{"compound": "Sn₃Pt₄GeSe₄", "space_group": "P1", "method": "PET-OMat-S (machine-learned potential)", "shear sound speed (polycrystalline) [km/s]": 2.223, "elastic Debye temperature θ_D [K]": 268.3}